Computed values

With r2SCAN, we obtain for the (10-14) surface of CoRhO3 in R-3 (no spin) a surface energy of 2.18 J/m2.